Cu4HgSe4Sn2Te4Zn in Amm2, #38 | MACE-MPA-0 (machine-learned potential) | atomic volume 27.6 Å3/atom